First-principles data

Within vdW-DF3-opt1, a neutral Zn vacancy (6-fold site) in CaZn2 in P63/mmc (36-atom cell, Zn-rich) (remark: doubtful: it includes the strain energy of another functional's geometry) is found to have a defect formation enthalpy ΔHf of 1.5 eV.
Within WC, a neutral vacancy on the titanium sublattice (V_Ti) in rhombohedral Ti3Pd4 in R-3, no. 148 (28-atom supercell, Pd-rich conditions) (remark: doubtful: it includes the strain energy of another functional's geometry) is found to have a defect formation enthalpy ΔHf of 0.6 eV.
Within optB88-vdW, a neutral vacancy on the bismuth sublattice (V_Bi) (site 1 of 2) in tetragonal Ba8Bi5Se in I-4, no. 82 (28-atom cell, μi = μi(pure element)) (remark: doubtful: it includes the strain energy of another functional's geometry) is found to have a defect formation enthalpy ΔHf of 1.6 eV.
Within HSE, the neutral tin self-interstitial (Sn_i) in monoclinic Mg6Sn5Bi in C2/m, no. 12 (24-atom cell, μi = μi(pure element)) (remark: doubtful: it includes the strain energy of another functional's geometry) is found to have a defect formation enthalpy ΔHf of 1.7 eV.
Neutral interstitial fluorine (F_i) in orthorhombic SnSiO4 in Cmmm, no. 65 (24-atom cell, μi = μi(pure element)) was studied in SevenNet-l3i5 (machine-learned potential), where its defect formation enthalpy ΔHf equals 1.0 eV.
Within r²SCAN, a neutral vacancy on the strontium sublattice (V_Sr) in trigonal Sr3RhIn3Sn2 in P31m, no. 157 (27-atom cell, μi = μi(pure element)) is found to have a defect formation enthalpy ΔHf of 3.1 eV.
Within N12, a neutral Pd vacancy (site 5 of 5) in Pd14AuBi in P4/mmm (32-atom cell, from the pure elements) (remark: doubtful: it includes the strain energy of another functional's geometry) is found to have a defect formation enthalpy ΔHf of 1.4 eV.
Neutral antisite tellurium on the molybdenum sublattice (Te_Mo) (3-fold site) in orthorhombic Mo3VS4Te4 in Imm2, no. 44 (24-atom cell, μi = μi(pure element)) was studied in rVV10, where its defect formation enthalpy ΔHf equals 4.5 eV.